DFT results

Calculations on Dy2CoGeSi3 [Cmcm] with PBE yield a lattice constant a of 3.861 Å, a lattice constant b of 35.81 Å and a lattice constant c of 3.819 Å. Calculations on ordered CdS0.25Se0.5Te0.25 [P3m1] (+2% biaxial strain in the (0001) plane) with PBEsol yield a lattice constant a of 4.418 Å, a lattice constant c of 13.90 Å, a density of 5.423 g/cm³, a mean distance to the nearest neighbour of 2.633 Å, a shortest distance from Se to its first shell of neighbours of 2.640 Å and a longest distance from Se to its first shell of neighbours of 2.669 Å.